Computed values

ScIn2GaN4 (space group Cm), -1% biaxial strain in the (001) plane
functional: HSE06
computed direct band gap: 2.107 eV

Ga₂AlSc₂N₅ (space group No. 160)
functional: PET-OMat-S (machine-learned potential)
second-order elastic constant C44: 87.69 GPa
Poisson's ratio (Voigt–Reuss–Hill average): 0.274
longitudinal acoustic velocity (polycrystalline average): 8.028 km s⁻¹
transverse elastic wave velocity in the polycrystal: 4.480 km s⁻¹
Debye characteristic temperature from elastic data: 684.2 K

SnSi3C4 (space group P-43m)
functional: GW (G0W0 from PBE)
computed direct band gap: 2.500 eV

Nb3TaCo12 (space group P4/mmm)
functional: PET-OMat-S (machine-learned potential)
remark: without LO-TO splitting
top zone-centre optical mode: 248 cm⁻¹

Li2HgGeO4 (space group C2221), -1.5% uniaxial strain along [010]
functional: PBE
E_strained − E_unstrained: 0.716 meV atom⁻¹
uniaxial stress (tension positive): -1.127 GPa

VInP₂Cl₂ (space group No. 6), biaxially strained by +1% in the (100) plane, cell otherwise fixed
functional: rev-vdW-DF2
average nearest-neighbor distance: 2.448 Å
minimum first-shell distance around Cl: 2.349 Å
longest center-to-vertex distance in the Cl coordination polyhedron: 2.528 Å

GaAl2N3 (space group Cmc21), -1.6% biaxial strain in the (001) plane
functional: PBEsol
remark: without LO-TO splitting
top zone-centre optical mode: 809 cm⁻¹

iron(II) sulfide (space group No. 129)
functional: rev-vdW-DF2
calculated density: 4.603 g/cm³
average nearest-neighbor distance: 2.165 Å
a: 3.571 Å
unit-cell parameter c: 4.973 Å
⟨d⟩ from the S site to its 4 NNs: 2.165 Å
experiment: density = 4.3 g/cm³ (mackinawite, natural mineral, minor Ni, calculated from X-ray cell), a = 3.68, c = 5.04 Å (mackinawite)

NbTaGe₂Si₂ (space group No. 8)
functional: rSCAN
remark: doubtful: it includes the strain energy of another functional's geometry
E_f: -0.28 eV/atom

Ta₂Fe₂Cd₂O₉ (space group No. 165)
functional: PBE+U
magnetization M: 0.53 μB/atom

Zn₂CdMgS₄ (space group No. 38), biaxially strained by +3.6% in the (010) plane, cell otherwise fixed
functional: HSE06@PBE
computed electronic band gap: 2.61 eV

La₄N₃F₃ (space group No. 10), (001)-plane biaxial strain: -3%
functional: PBE
volume: 17.7 Å3/atom

LaRu2Ge2 (space group I4/mmm), -2% biaxial strain in the (110) plane
functional: PBEsol
(110) out-of-plane strain: 1.326 %

Al₂Mg₃O₆ (space group No. 160), (0001)-plane biaxial strain: -1.6%
functional: PBEsol
(0001) out-of-plane strain: 1.065 %

InGaSe2 (space group R3m), -1.6% biaxial strain in the (0001) plane
functional: LDA
remark: without LO-TO splitting
top zone-centre optical mode: 278 cm⁻¹

ZrTiO4 (space group Cm), +1.6% uniaxial strain along [010]
functional: PBEsol
volume: 13.4 Å3/atom